First-principles data

Task: estimate the r²SCAN result for an excess bromine atom in a-TiSi (in one cell, at the highest saddle of the easiest endless path, with nearby atoms Ti 2.40, Ti 2.42, Ti 2.47, Ti 2.68, Ti 3.00 Å away, without zero-point energy) (remark: not checked against measurements; a saddle's energy may be too low, if the glass itself settled; for H in metallic glasses such barriers are mostly above the measured ones; a learned potential made the glass).
Answer: E_a,perm (per atom, vs. Br₂ gas) 3.78 eV

Q: What does RPBE on rescaled r2SCAN geometries give for an excess helium atom in a-WN (in one cell, at the highest saddle of the easiest endless path, with nearby atoms N 1.97, N 2.00, N 2.01, N 2.10, W 2.16, W 2.44, W 2.51, W 2.72 Å away, without zero-point energy) (remark: not checked against measurements; for H in metallic glasses such barriers are mostly above the measured ones; a learned potential made the glass)?
A: The activation energy of permeation per atom, from He gas is 2.94 eV and the diffusivity activation energy (E_a) is 2.17 eV.

Task: estimate the PBEsol on rescaled r2SCAN geometries result for an extra F atom in amorphous Ru70Ta30 (in one cell, at the highest saddle of the easiest endless path, with nearby atoms Ta 2.04, Ta 2.06, Ru 2.24 Å away, without zero-point energy) (remark: not checked against measurements; for H in metallic glasses such barriers are mostly above the measured ones; a learned potential made the glass).
Answer: E_a,perm (per atom, vs. F₂ gas) 0.74 eV

Q: What does PBEsol on rescaled r2SCAN geometries give for an extra Cl atom in amorphous Ti35Al15N50 (in one cell, at the highest saddle of the easiest endless path, with nearby atoms Al 2.14, Ti 2.32, Ti 2.36, Ti 2.63 Å away, without zero-point energy) (remark: not checked against measurements; the glass itself settled at a saddle, which makes this unsure; a cell of the glass isn't fully settled; the settled glass's own saddles weren't calculated, which makes the barrier unsure; one hop may have a higher saddle; an unconverged hop may be higher; for H in metallic glasses such barriers are mostly above the measured ones; a learned potential made the glass)?
A: The E_a,perm (per atom, vs. Cl₂ gas) is 1.77 eV.

Task: estimate the RPBE on rescaled r2SCAN geometries result for an excess fluorine atom in a-Al₆₀Ti₄₀ (one cell, migration-limiting saddle on the easiest endless route, neighbours Al 1.91 Å, Al 1.99 Å, Ti 2.09 Å, zero-point energy not included) (remark: not checked against measurements; for H in metallic glasses such barriers are mostly above the measured ones; a learned potential made the glass).
Answer: E_a,perm (per atom, vs. F₂ gas) -1.74 eV and diffusivity activation energy (E_a) 1.37 eV